First-principles data

r2SCAN+SOC predicts that holes in Cu3GaAl2Se6 (C2) (remark: The undoped crystal's own electrons and holes change the coefficient by 10 μV/K or more up to 10¹⁸ per cm³ at 900 K, and the second set's often at heavier doping and lower temperature too. Those values hang on the gap, and on giving electrons and holes the same relaxation time. r2SCAN usually makes a gap too narrow. HSE06 gives these bands a gap of 1.87 eV) has a maximum S²σ/τ at 300 K of 11 ×10¹⁰ W/(m K² s), a maximum S²σ/τ at 600 K of 33 ×10¹⁰ W/(m K² s) and a maximum S²σ/τ at 900 K of 48 ×10¹⁰ W/(m K² s).